Simulation summary

DFT (r2SCAN) run on V_O–2H complex near the interface of a-HfO2 on a-In3GaZn2O8, d_int = 0.5 Å (in a-In3GaZn2O8, from interface #1) (remark: one site in one model; not checked against measurements) finished: binding energy (positive if bound) relative to 2 free H atoms (Fermi level at the CBM of amorphous In3GaZn2O8) = 5.21 eV
hybrid DFT (HSE06) run on cubic Y2O3 (space group Ia-3), Ta on Y's site, on the 24d site with 6 O neighbours at a mean 2.28 Å (remark: a charge may not be stable) finished: emission width at 300 K (hole capture at charge +1) = 0.70 eV
RPBE//rev-vdW-DF2 run on reaction 3 NiSi(s) + Si3H8(g) → 3 NiSi2(s) + 4 H2(g) (remark: not checked against measurements) finished: electronic reaction energy = -0.26 eV, reaction free energy with each gas at 1 bar (200 °C) = -1.73 eV, reaction free energy with each gas at 1 bar (300 °C) = -2.00 eV, reaction free energy with each gas at 1 bar (400 °C) = -2.28 eV
r2SCAN + T-matrix and Boltzmann transport run on wurtzite ZnO (space group P63mc), Li on Zn's site, charge -1, no free-carrier scattering, averaged over directions (remark: this method missed its lab check on dopants that give free carriers; the defect's scattering is probably a little low) finished: threshold defect concentration (lowering the lattice thermal conductivity at 300 K by 10%) = 4.6e+19 cm⁻³, threshold defect concentration (lowering the lattice thermal conductivity at 300 K by 50%) = 6e+20 cm⁻³
HISS run on β-Si3N4 (space group P63/m), Sb on N's site, on the N site with 3 Si neighbours at a mean 1.74 Å, net spin 1 μB at charge -3 and 0 μB at charge -4 (remark: it has rearranged away from the named sites; one charge is never the lowest (negative U); an unsure charge correction; such barriers missed their lab check, and real ones can be far lower) finished: classical capture barrier from the configuration-coordinate curves (electron capture at charge -3) = 0.00 eV, Marcus capture barrier (electron capture at charge -3) = 0.00 eV
HSE06-D3(BJ)//r2SCAN+rVV10 run on bare Cu2O(111) surface, reaction Cu(HCOO)* + H* (on O) → Cu vacancy holding 1 H + Cu(HCOO)(g) at a top Cu atom (originally bonded to 1 O), A = 1.24 nm² per surface cell (remark: not checked against measurements; its electronic state is in doubt) finished: desorption energy of the etch product = 4.72 eV
PBEsol ΔSCF on r2SCAN+rVV10 geometries run on (111) face of TiN with a full O adlayer, one-third H-capped, occupying the positions of the missing next N layer, Cl atom (bonded to B; accepting an H bond from O; one of 3 alike) of intact adsorbed BCl3, coverage 1.08 × 10¹⁴ cm⁻² (remark: not checked against measurements; an idealized termination) finished: core-level Cl 2p3/2 binding-energy shift (relative to Cl bonded to B in gaseous BCl3, after adding the adsorbate-free surface's work function) = -3.98 eV
r2SCAN+rVV10 run on H:Si0.5Ge0.5(100)-2×1 (two H per dimer, one on each atom), reaction Si-H* + SiH3(NiPr2) → Si-SiH3* + HNiPr2 (ligand exchange on a hydrogen-ended surface), lateral cell area of 1.22 nm² (remark: one random arrangement of the alloy) finished: zero-point correction to the activation barrier (from the adsorbed state) = 0.11 eV, zero-point correction to the transition-state energy (relative to the separated reactants) = 0.12 eV, zero-point correction to the adsorption energy before reaction = 0.01 eV, zero-point correction to the reaction energy (from the separated reactants to the separated products) = 0.07 eV